| compound | space group | method | remark | net magnetic moment μ [μB/atom] |
|---|---|---|---|---|
| BrMn₂P | #160 | r²SCAN | not the ground state | 2.4 |